Q: What does r2SCAN give for Ni substituting for Co in inverse Heusler Fe2CoSi in F-43m (1 in 8)?
A: The DOS near E_F (about ±0.4 eV) is 0.455 states/eV per atom, the spin polarisation of the electronic states near the Fermi level is 3.97 %, the total magnetization of the cell is 41.74 μ_B and the largest local spin magnetic moment μ_spin is 2.841 μ_B.

Q: What does r²SCAN+D3(BJ)-ATM give for the (001) ZrPdGe surface in #62 (3.8-Å-thick slab)?
A: The E_vac − E_F is 3.50 eV.

Task: estimate the r2SCAN result for the (010) FrPbBi surface in #44 (7.2-Å-thick slab).
Answer: EA 2.42 eV

Task: estimate the r²SCAN+D3(BJ) result for a neutral Ta-on-Zr antisite in ZrTaS2Te2 in P3m1 (24-atom cell, from the pure elements).
Answer: formation energy 1.87 eV

Q: What does HSE06 give for Nb2VGe6 in C222?
A: The mean atomic volume is 15.4 Å3/atom.

Q: What does v2-sregTM give for Sc₃Fe₂Cu in #123?
A: The calculated band gap is 0.00 eV.

Task: estimate the r²SCAN+rVV10 result for Pd₂Ni₁₂Ge₇ in #174.
Answer: DOS near E_F (about ±0.4 eV) 0.422 states/eV per atom

Task: estimate the r²SCAN+SOC result for the (10-10) surface of SrPtIn in P-62m (19.7 Å film).
Answer: DOS near E_F (about ±0.2 eV) 0.519 states/eV per atom